First-principles data

Zr2PdNiCu2In2 (P-4m2), Ag substituting for Ni, 1 in 4
functional: DFT (r2SCAN)
density of states within about 0.4 eV of the Fermi level: 0.365 states/eV per atom

Sr₅CaZn₆ (C2/m)
functional: r2SCAN+SOC
density of states within about 0.4 eV of the Fermi level: 0.678 states/eV per atom

ordered Sr₀.₅Ca₀.₅Ga₂ (F4̄3m), sodium incorporated on the strontium sublattice, doped with 25% sodium
functional: DFT (r2SCAN)
density of states within about 0.4 eV of the Fermi level: 0.421 states/eV per atom

Mn5Si3-type Y₅Si₃, rhenium incorporated on the silicon sublattice, 1 out of 12
functional: r2SCAN+SOC
density of states within about 0.4 eV of the Fermi level: 0.581 states/eV per atom